First-principles data

## CaTiO3 in No. 160
GW (G₀W₀@PBE) results
calculated band gap: 4.07 eV
experimental value: CaTiO3 (Pnma): band gap 3.4 eV

## SnO in Cmce
rVV10 results
directionally averaged hole effective mass (harmonic mean): 0.972 m_0

## Y2TaNbO8 in C2
r²SCAN results
shortest Ta nearest-neighbour distance: 1.870 Å
distance from Ta to its farthest first-shell neighbor: 1.938 Å

## ordered Mg0.5Zn0.5 in No. 187, -0.75% biaxial strain in the (0001) plane
r²SCAN results
remark: without LO-TO splitting
ω_max(Γ): 264 1/cm

## Sr2TiSnO6 in P4/mmm
revPBE+U results
cell volume per atom: 13.5 Å³/atom

## SrSnHf2O6 in No. 123
SevenNet-l3i5 (machine-learned potential) results
Voigt–Reuss–Hill shear modulus: 79.92 GPa
Young's modulus E in the Hill approximation: 206.3 GPa
second-order elastic constant C11: 327.1 GPa
second-order elastic constant C12: 85.05 GPa
second-order elastic constant C13: 83.52 GPa
second-order elastic constant C33: 319.4 GPa

## FeCo2Ni3 in No. 10
LDA results
electronic density of states near the Fermi level (within about 0.2 eV): 1.105 states/eV per atom
spin polarisation near the Fermi level: -60.01 %
maximum local spin moment: 2.387 Bohr magnetons

## Cu2Ga2S3Se in No. 5
GGA-PBEsol results
a-axis length: 11.95 Å
cell parameter along the b axis: 5.370 Å
lattice parameter c: 5.385 Å
ρ: 4.745 g/cm^3
mean nearest-neighbour (NN) spacing: 2.298 Å
conventional unit-cell parameter β: 116.6 deg